crystal; space group; system; method; remark; substitution energy [eV]
MgHgS2; P1; Cd substituting for Mg (site 1 of 2), 1 in 8; HSE06; -; 1.6
Ti3Cu2Al; P4/mmm; Co substituting for Cu, 1 in 8; GGA-PBEsol; -; -0.4
infinite-layer CaCuO2; -; calcium-site indium, 1 in every 8 substituted; r²SCAN+D4; doubtful: it includes the strain energy of another functional's geometry; 3.5
Sr6AgCu; P-31c; Cd substituting for Ag, 1 in 4; r²SCAN+SOC; doubtful: it includes the strain energy of another functional's geometry; 0.2
NbRh; Pmma; rhodium-site cobalt (site 2 of 2), 1 in every 12 substituted; GGA-PBEsol; -; 0.8
AuAl; P-6m2; aluminum-site germanium, 1 in every 12 substituted; r²SCAN+SOC; -; 1.1
Ti2AlC MAX phase; P6_3/mmc; aluminum-site silver, 1 in every 8 substituted; r²SCAN-L; doubtful: it includes the strain energy of another functional's geometry; 1.4
TiW2AlC2; P6_3/mmc; aluminum-site gallium, 1 in every 8 substituted; GGA-PBEsol; -; 0.2
Cs2In2As2O; C2/m; S substituting for As, 1 in 8; PET-MAD-S 1.6 (machine-learned potential); -; -0.7
La9Al3O2; P-3m1; oxygen-site fluorine, 1 in every 4 substituted; SevenNet-0 (machine-learned potential); -; 0.9
MoSi2-type Ti2Pd; I4/mmm; Be substituting for Pd, 1 in 9; PET-OMat-S (machine-learned potential); -; 1.4
Sc3InGaN5; R3m; indium-site cadmium, 1 in every 4 substituted; GGA-PBEsol; -; 1.6
BaAl4; I4/mmm; aluminum-site indium (5-fold site), -1.5% biaxial strain in the (001) plane, 1/20 doping; GGA-PBEsol; -; -0.1
CsSiP2O7F; P2_1; phosphorus-site antimony (site 2 of 2), 1 in every 8 substituted; r²SCAN; doubtful: the cell isn't fully relaxed; 5.2
Cr3Si-type Mo3Pt; -; platinum-site lithium, 1 in every 8 substituted; GGA-PBEsol; -; 1.7
SnGe5; P6_3mc; germanium-site phosphorus (site 4 of 5), 1 in every 40 substituted; MACE-MPA-0 (machine-learned potential); -; 0.2
MnGaGe; P4/nmm; Al substituting for Ge, 1 in 8; PET-OMat-S (machine-learned potential); -; -0.2
In3GaAl4N8; P3m1; nitrogen-site phosphorus (site 2 of 8), 1 in every 32 substituted; r²SCAN+rVV10; -; 1.4
Y4ScSe4; I4/m; La substituting for Y, 1 in 16; vdW-DF3-opt1; doubtful: it includes the strain energy of another functional's geometry; 0.0
D022 VAl3; I4/mmm; Hf substituting for Al (site 2 of 2), 1 in 27; GGA-PBEsol; -; 1.4
chalcopyrite zinc tin phosphide; -; tin-site silver, 1 in every 8 substituted; SevenNet-0+D3(BJ) (machine-learned potential); -; 2.5
tellurantimony (antimony telluride); -; antimony-site bismuth, 1 in every 14 substituted; LDA; doubtful: it includes the strain energy of another functional's geometry; -0.2
L12 Pt3Ag; Pm-3m; silver-site rhenium, 1 in every 8 substituted; OFR2; -; -0.5
Zr3SSe4Te; P3m1; sulfur-site arsenic, 1 in every 4 substituted; HSE06+D3(BJ); -; 2.4
Sc3Cu4Sn2; P31m; copper-site zinc (9-fold site), 1 in every 12 substituted; MACE-MPA-0 (machine-learned potential); -; -0.2
Pt3In2; P6_3/mmc; indium-site bismuth (site 3 of 3), 1 in every 16 substituted; BLYP; doubtful: it includes the strain energy of another functional's geometry; 1.3
Ga3Al5N4P4; Pm; gallium-site mercury (next to 3 N and 1 P), 1 in every 6 substituted; optB88-vdW; -; 1.9
BaCo2S3; Cmcm; sulfur-site arsenic (4-fold site), 1 in every 12 substituted; r²SCAN; -; 1.0
NiBi2; Pa-3; bismuth-site arsenic, 1 in every 16 substituted; r²SCAN+SOC; doubtful: it includes the strain energy of another functional's geometry; -0.2
Nb2V2C3; R3m; B substituting for C (site 1 of 3), 1 in 12; r²SCAN-L; doubtful: it includes the strain energy of another functional's geometry; 0.5
In2SnTe; I-42d; Zn substituting for In, 1 in 16; HSE06; doubtful: it includes the strain energy of another functional's geometry; 0.7
MgSc4Zr; P4/mmm; Nb substituting for Sc (next to 8 Sc and 4 Zr), 1 in 16; MS-B86bl; doubtful: it includes the strain energy of another functional's geometry; 0.4